In3Sr2Y (Cmmm) by DFT-r2SCAN → ΔH_f -0.55 eV atom⁻¹
Y2Ir3Al5 (Cmc21) by DFT-r2SCAN → ΔH_f -0.89 eV atom⁻¹